Calculated properties

DFT (r2SCAN) predicts that TbPoF (P213) has a heat of formation of -2.67 eV atom⁻¹.

HSE06+D3 gives GaTeI (Pmn21) a heat of formation of -0.48 eV atom⁻¹.

r²SCAN+rVV10 gives SrNaP (P-62m) a heat of formation of -1.00 eV atom⁻¹.

r²SCAN+rVV10 predicts that ruarsite (RuAsS) (P21/c) has a heat of formation of -0.62 eV atom⁻¹.